BaSr2Ni (space group Pnna) by r²SCAN => average Bader volume of Ba 43.5 Å3, average Bader volume of Sr 43.1 Å3, average Bader volume of Ni 47.0 Å3
La6Sb2AsTe3 (space group C2/m) by r²SCAN+rVV10 => average Bader volume of La 24.4 Å3, average Bader volume of Sb 43.3 Å3, average Bader volume of As 37.1 Å3, average Bader volume of Te 43.6 Å3
Ba2Ni2Zn7 (space group P-1) by r²SCAN => average Bader volume of Ba 27.6 Å3, average Bader volume of Ni 15.9 Å3, average Bader volume of Zn 19.8 Å3
ZnInMoF6 (space group P312) by r²SCAN+U => average Bader volume of Zn 8.8 Å3, average Bader volume of In 30.8 Å3, average Bader volume of Mo 13.3 Å3, average Bader volume of F 15.9 Å3
Pb6CdTeO10 (space group C2221) by r²SCAN => average Bader volume of Pb 23.6 Å3, average Bader volume of Cd 15.7 Å3, average Bader volume of Te 8.8 Å3, average Bader volume of O 14.0 Å3
CaPt2O6 (space group P-31m) by r²SCAN => average Bader volume of Ca 12.2 Å3, average Bader volume of Pt 12.0 Å3, average Bader volume of O 13.3 Å3
RbCdB3O6 (space group C2/c) by r²SCAN => average Bader volume of Rb 25.4 Å3, average Bader volume of Cd 16.8 Å3, average Bader volume of B 1.6 Å3, average Bader volume of O 17.1 Å3
K4CaNp3O12 (space group Im-3m) by r²SCAN+U => average Bader volume of K 18.4 Å3, average Bader volume of Ca 11.9 Å3, average Bader volume of Np 13.9 Å3, average Bader volume of O 15.3 Å3
C18H18AuN6NaO2S6 (space group P-1) by r²SCAN+rVV10 => average Bader volume of S 26.0 Å3
V4InGeC2 (space group P-6m2) by r²SCAN => average Bader volume of V 9.5 Å3, average Bader volume of In 21.5 Å3, average Bader volume of Ge 18.3 Å3, average Bader volume of C 11.0 Å3
Ag2CuCoO4 (space group P2/m) by r²SCAN+U => average Bader volume of Ag 16.9 Å3, average Bader volume of Cu 7.7 Å3, average Bader volume of Co 7.2 Å3, average Bader volume of O 10.4 Å3
C6H12CaO12Zn (space group C2/c) by r²SCAN+rVV10 => average Bader volume of Ca 11.5 Å3, average Bader volume of Zn 8.7 Å3, average Bader volume of H 3.0 Å3, average Bader volume of C 6.3 Å3, average Bader volume of O 15.9 Å3
Ti2RhPt6 (space group C2/m) by r²SCAN => average Bader volume of Ti 8.8 Å3, average Bader volume of Rh 14.7 Å3, average Bader volume of Pt 17.1 Å3
Ca5MgZn6 (space group Immm) by r²SCAN => average Bader volume of Ca 15.2 Å3, average Bader volume of Mg 8.1 Å3, average Bader volume of Zn 32.1 Å3
Cu2AuAlSe4 (space group I-42m) by r²SCAN => average Bader volume of Cu 14.6 Å3, average Bader volume of Au 25.2 Å3, average Bader volume of Al 6.5 Å3, average Bader volume of Se 29.1 Å3
CsRbNa2Br4 (space group P2/m) by r²SCAN+rVV10 => average Bader volume of Cs 38.0 Å3, average Bader volume of Rb 29.4 Å3, average Bader volume of Na 10.2 Å3, average Bader volume of Br 45.2 Å3